First-principles data

crystal	space group	system	method	result
MnRuRhGe	F$\bar{4}$3m	(001)-plane biaxial strain: -3%, cell clamped out of plane	PBEsol	⟨d$_{NN}$⟩ 2.530 Å; minimum first-shell distance around Ru 2.530 Å; distance from Ru to its farthest first-shell neighbor 2.530 Å
In$_3$Ga$_2$BSb$_6$	P3m1	(11$\bar{2}$0)-plane biaxial strain: +2%, cell clamped out of plane	r2SCAN	⟨d$_{NN}$⟩ 2.658 Å; minimum first-shell distance around In 2.795 Å; distance from In to its farthest first-shell neighbor 2.878 Å
Sc$_2$Al$_3$BN$_6$	R3	(0001)-plane biaxial strain: +3%, cell clamped out of plane	PBEsol	⟨d$_{NN}$⟩ 1.838 Å; minimum first-shell distance around B 1.617 Å; distance from B to its farthest first-shell neighbor 1.792 Å
PbZn6S7	R3m	on the lattice of CdZn6S7	r2SCAN	⟨d$_{NN}$⟩ 2.337 Å; mean distance between the lead site and the 4 closest atoms 2.756 Å
In$_2$Al$_5$As$_6$Sb	R3m	+1.5% axial strain along [1$\bar{1}$00] at fixed cross-section	r2SCAN	⟨d$_{NN}$⟩ 2.511 Å; minimum first-shell distance around Sb 2.653 Å; distance from Sb to its farthest first-shell neighbor 2.715 Å
C14H4Se12	P-1	on the lattice of C14H4S12	r2SCAN+D3(BJ)	⟨d$_{NN}$⟩ 1.486 Å; mean distance between the selenium site and the 2 closest atoms 1.888 Å
B$_7$NP$_6$	I$\bar{4}$m2	(001)-plane biaxial strain: +3%, cell clamped out of plane	r2SCAN	⟨d$_{NN}$⟩ 1.943 Å; minimum first-shell distance around B 1.830 Å; distance from B to its farthest first-shell neighbor 1.977 Å
Nb$_2$NiSb	P2$_1$/m	lattice fixed to that of Nb$_2$NiAs	r2SCAN	⟨d$_{NN}$⟩ 2.437 Å; mean distance between the antimony site and the 2 closest atoms 2.376 Å